First-principles data

ZnWO4 in P2/c, Cu substituting for Zn, 1 in 4 | MS2 (remark: doubtful: it includes the strain energy of another functional's geometry) | substitution energy: 1.9 eV